cyclo[CH2CH2CH2CH2CH2CH2CH2CH]* + * → cyclo[CH2CH2CH2CH2CH2CH2CHCH]* + H* over Ru(0001) was studied in harmonic transition-state theory on r²SCAN+rVV10//rev-vdW-DF2 (remark: the same calculation in rev-vdW-DF2 missed its lab check on barriers), where its log10 kf(200 °C) in s⁻¹ equals 12.2, its log10 kf(300 °C) in s⁻¹ equals 12.4, its log10 kf(400 °C) in s⁻¹ equals 12.6 and its log10 of the reverse rate constant in s⁻¹ at 300 °C, per site at unit coverages equals 4.7. Within harmonic transition-state theory on RPBE//rev-vdW-DF2, OCHNCH(O)CO* dissociation to OCHNCHCO* + O* at the (111) surface of copper is found to have a log10 kf(200 °C) in s⁻¹ of 1.1, a log10 kf(300 °C) in s⁻¹ of 3.1, a log10 kf(400 °C) in s⁻¹ of 4.5 and a log10 of the reverse rate constant in s⁻¹ at 300 °C, per site at unit coverages of 7.6. the reaction Mo((CH3)3CN)2(N(CH3)2)2* → Mo((CH3)3CN)(N(CH3)2)2* + (CH3)3CN* on Mo(110) precovered with 9.1 NH per nm² (1.75 nm² cell) was studied in harmonic transition-state theory on RPBE//rev-vdW-DF2 (remark: it may split as it lands; the layer rearranges into a higher form than its reference, and a lower one may exist; may be too fast, as any rise to the separated fragments isn't counted; the reactant is unbound in this method, so this means little), where its log10 kf(200 °C) in s⁻¹ equals -46.0, its log10 kf(300 °C) in s⁻¹ equals -37.0 and its log10 kf(400 °C) in s⁻¹ equals -30.7. the elementary step Al(CH3)2Cl* → Al(CH3)Cl* + CH3* on Al-terminated γ-phase TiAl(110) was studied in harmonic transition-state theory on r²SCAN+rVV10//rev-vdW-DF2 (remark: the same calculation in rev-vdW-DF2 missed its lab check on barriers; the slab's lower magnetic state isn't used), where its log10 kf(200 °C) in s⁻¹ equals 11.5, its log10 kf(300 °C) in s⁻¹ equals 11.7, its log10 kf(400 °C) in s⁻¹ equals 11.9, its log10 of the reverse rate constant in s⁻¹ at 300 °C, per site at unit coverages equals 11.1 and its log10 of the reactive sticking coefficient at 300 °C equals 0.0. Within harmonic transition-state theory on RPBE//rev-vdW-DF2, NH3* → NH2* + H* on Rh(111) precovered with 6.0 N/nm² (1.01 nm² cell) (remark: the layer has a lower arrangement that the search missed) is found to have a log10 kf(200 °C) in s⁻¹ of -4.4, a log10 kf(300 °C) in s⁻¹ of -1.3, a log10 kf(400 °C) in s⁻¹ of 0.9 and a common logarithm of the reaction probability per surface collision from the gas phase at 300 °C, layer blocking not included of -11.1. Within harmonic transition-state theory on r²SCAN+rVV10//rev-vdW-DF2, the elementary step CH2CCH2* + * → CH2CCH* + H* on θ-CuAl2(001) with Al termination (remark: the same calculation in rev-vdW-DF2 missed its lab check on barriers; the surface itself rearranges) is found to have a log10 kf(200 °C) in s⁻¹ of -1.8, a log10 kf(300 °C) in s⁻¹ of 0.8, a log10 kf(400 °C) in s⁻¹ of 2.6, a log10 of the reverse rate constant in s⁻¹ at 300 °C, per site at unit coverages of 3.6 and a log10 of the reactive sticking coefficient at 300 °C of 0.0. Within harmonic transition-state theory on rev-vdW-DF2, the reaction SiFI3* → SiFI2* + I* on Ni/Si-terminated NiSi(111) (remark: this method missed its lab check on barriers) is found to have a log10 kf(200 °C) in s⁻¹ of 11.8, a log10 kf(300 °C) in s⁻¹ of 12.0, a log10 kf(400 °C) in s⁻¹ of 12.1, a log10 of the reverse rate constant in s⁻¹ at 300 °C, per site at unit coverages of -4.0 and a log10 of the reactive sticking coefficient at 300 °C of -0.1. H atom transfer from adsorbed SiH2I to the Si-terminated NiSi2(111) surface, leaving SiHI* was studied in harmonic transition-state theory on RPBE//rev-vdW-DF2, where its log10 kf(200 °C) in s⁻¹ equals 5.1, its log10 kf(300 °C) in s⁻¹ equals 6.3, its log10 kf(400 °C) in s⁻¹ equals 7.2 and its log10 of the reverse rate constant in s⁻¹ at 300 °C, per site at unit coverages equals 7.4. the surface reaction NH3(ads) + Br(ads) → NH2(ads) + HBr(ads) on Si-terminated hexagonal MoSi2(10-11) was studied in harmonic transition-state theory on r²SCAN+rVV10//rev-vdW-DF2 (remark: the same calculation in rev-vdW-DF2 missed its lab check on barriers; the surface itself rearranges), where its log10 of the forward rate constant in s⁻¹ at 200 °C, per site at unit coverages equals -2.2, its log10 of the forward rate constant in s⁻¹ at 300 °C, per site at unit coverages equals 0.5 and its log10 of the forward rate constant in s⁻¹ at 400 °C, per site at unit coverages equals 2.4. Within harmonic transition-state theory on rev-vdW-DF2, the elementary step Ta(CH3)3Cl2(ads) + H(ads) → Ta(CH3)3Cl(ads) + HCl(ads) on the Al-terminated (110) surface of Al3Ta (remark: this method missed its lab check on barriers; an adsorbed state has a lower form, perhaps behind a barrier; only an estimate, as no saddle converged) is found to have a log10 of the forward rate constant in s⁻¹ at 200 °C, per site at unit coverages of 5.3, a log10 of the forward rate constant in s⁻¹ at 300 °C, per site at unit coverages of 6.4 and a log10 of the forward rate constant in s⁻¹ at 400 °C, per site at unit coverages of 7.2. Within harmonic transition-state theory on r²SCAN+rVV10//rev-vdW-DF2, the conversion of an adsorbed C6 ring into an adsorbed C6 chain on Ir(211) (chain-C6: a chain of bare carbon atoms, ring-C6: a ring of bare carbon atoms) (remark: the same calculation in rev-vdW-DF2 missed its lab check on barriers) is found to have a log10 kf(200 °C) in s⁻¹ of 4.6, a log10 kf(300 °C) in s⁻¹ of 6.1, a log10 kf(400 °C) in s⁻¹ of 7.2 and a log10(k_−1/s⁻¹), reverse step, T = 300 °C of -7.9. the elementary step Mo(NH3)Br2* → Mo(NH2)Br2* + H* on β-Mo2N(001) (Mo/N termination) was studied in harmonic transition-state theory on optB88-vdW//rev-vdW-DF2 (remark: the same calculation in rev-vdW-DF2 missed its lab check on barriers; the barrier may be too low, as DFT didn't follow the whole path), where its log10 kf(200 °C) in s⁻¹ equals 2.2, its log10 kf(300 °C) in s⁻¹ equals 4.0, its log10 kf(400 °C) in s⁻¹ equals 5.3 and its log10 of the reverse rate constant in s⁻¹ at 300 °C, per site at unit coverages equals 0.7. the reaction Rh(PF3)* → Rh* + PF3* on Si-terminated MnP-type RhSi(011) (axes b < a < c) was studied in harmonic transition-state theory on rev-vdW-DF2 (remark: this method missed its lab check on barriers), where its log10 kf(200 °C) in s⁻¹ equals -3.2, its log10 kf(300 °C) in s⁻¹ equals -0.5, its log10 kf(400 °C) in s⁻¹ equals 1.4 and its log10 of the reverse rate constant in s⁻¹ at 300 °C, per site at unit coverages equals 5.6. the surface reaction COH_ads → OH_ads + C_ads over Ni(111) was studied in harmonic transition-state theory on optB88-vdW//rev-vdW-DF2 (remark: the same calculation in rev-vdW-DF2 missed its lab check on barriers), where its log10 kf(200 °C) in s⁻¹ equals -5.7, its log10 kf(300 °C) in s⁻¹ equals -2.5, its log10 kf(400 °C) in s⁻¹ equals -0.3 and its log10 of the reverse rate constant in s⁻¹ at 300 °C, per site at unit coverages equals 1.3. Within harmonic transition-state theory on r²SCAN+rVV10//rev-vdW-DF2, the reaction CH3NCH2CHN(CH2)CH3* → CH3N(CH2)CHCHNCH3* + H* on Co/Si-terminated CoSi(100) (remark: the same calculation in rev-vdW-DF2 missed its lab check on barriers; the slab's lower magnetic state isn't used) is found to have a log10 kf(200 °C) in s⁻¹ of 3.0, a log10 kf(300 °C) in s⁻¹ of 4.8, a log10 kf(400 °C) in s⁻¹ of 6.1 and a log10 of the reverse rate constant in s⁻¹ at 300 °C, per site at unit coverages of 3.1. the C2H6* → C2H5* + H* step on the Si-terminated PtSi(011) slab (axes b < a < c) was studied in harmonic transition-state theory on r²SCAN+rVV10//rev-vdW-DF2 (remark: the same calculation in rev-vdW-DF2 missed its lab check on barriers), where its log10 kf(200 °C) in s⁻¹ equals 1.3, its log10 kf(300 °C) in s⁻¹ equals 3.0, its log10 kf(400 °C) in s⁻¹ equals 4.2, its log10 of the reverse rate constant in s⁻¹ at 300 °C, per site at unit coverages equals -7.8 and its log10 of the reactive sticking coefficient at 300 °C equals -8.7.